Computed values

formula, symmetry, system, functional, remark, result
"Sn(NMe2)4 adsorbed on fluorinated monoclinic HfO2(-111), with 18.3 F per nm²", -, "molecular adsorption, coverage 0.76 nm⁻²", ωB97M-V//r2SCAN+rVV10, "not checked against measurements; the surface is metastable, as it has a lower form; a bond of the surface opens", "E_slab+ads − E_slab − E_ads,free -2.44 eV"
the gas-phase reaction SiCl3OH → SiCl2O + HCl, -, -, transition-state theory on CCSD(T)//ωB97M-V with Lindemann falloff, the same calculation in ωB97M-V missed its lab check on main-group rates; the saddle lies below the separated products, log10 k (s⁻¹) at 300 °C in 100 Pa N2 -10.1
cubic ZnSe (zinc(II) selenide), "F-43m, No. 216", cleavage fracture on (110) planes, r2SCAN meta-GGA, this method missed its lab check; leaves out plastic flow and lattice trapping, Griffith K_Ic for the least tough crack-front direction 0.259 MPa m^0.5; Griffith fracture toughness K_Ic (max. over crack front orientations) 0.282 MPa m^0.5
a-Si3N4 with 4.3 NH2/nm² and 4.3 NH/nm², -, "reaction N-H* + HfCp2Cl2 → N-Hf(C5H5)Cl2* + CpH (HfCp2Cl2 = dichlorobis(cyclopentadienyl)hafnium), A = 1.16 nm² per cell", optB88-vdW//r2SCAN+rVV10, r2SCAN+rVV10 missed its lab check on barriers; a higher saddle may lie on the way; its edge-sharing tetrahedra may be unusually reactive; one patch of a glass that a learned potential made; the adsorbed and transition states count from slightly different forms of the surface; the slab has a lower form, transition-state energy relative to the adsorbed state 1.63 eV
a single Mo adatom on two layers of pseudomorphic Pd on Mo(110), -, -, RPBE, "not checked against measurements; the adatom is metastable, as it's lower once it enters or rearranges the surface; it may sink or react before it hops; the adatom is partly embedded, or the surface buckles under it; probably depends on the cell's size; the added element's arrangement is assumed", "adatom–surface atom exchange barrier, Eex 0.403 eV"
θ-CuAl2 (112)[1-10] STGB containing P substituted for Al, -, with 1.21 solute atoms per square nanometre, r2SCAN + Landauer transport, this method missed its lab check on pure metals' clean boundaries; may include another fault beside the boundary; a lower structure may exist; may not be converged, ΔRA relative to the clean boundary 0.108 fΩ m²; specific resistance 0.696 fΩ m²; R̄ 40.9 %; Landauer conductance divided by cross-sectional area 0.5877 ×10¹⁵ S/m²
aqueous cleavage of the Si-O bond of Si(CH3)3-OSiH3 (a cluster model of a low-k organosilicate) by water (helped by NH4⁺), -, "direct mechanism with no adduct intermediate, 3 additional explicit waters, etchant concentration 1 mol/L", ωB97M-V/C-PCM//B3LYP-D4, this method missed its lab check, "G_rel of the reactant complex (RC) at 25 °C, with the infinitely separated reactants set to zero 38.7 kJ mol⁻¹; Gibbs energy of the transition state relative to the separated reactants (Si-O forms, Si-O breaks and H transfer, 25 °C) 124.9 kJ/mol; product-complex free energy at 25 °C, referenced to the free reactants 43.1 kJ mol⁻¹"
Si-substituted HfO2 with the tetragonal P42/nmc structure and an Si cation fraction of 6.25%, -, "epitaxially strained to the (001) plane of the polar phase at -1% biaxial strain, in its own lowest-energy orientation, single Hf30Si2O64 SQS", r2SCAN+rVV10, "this method missed its lab check; the tetragonal cell is distorted, and is tetragonal only on average", ΔE relative to the polar Pca2_1 film -13.0 meV per formula unit